First-principles data

formula	space group	system	method	specific surface energy [J/m²]
intermetallic Er₅Tl₃	I4/mcm, tetragonal	(111) slab	r²SCAN+rVV10	1.39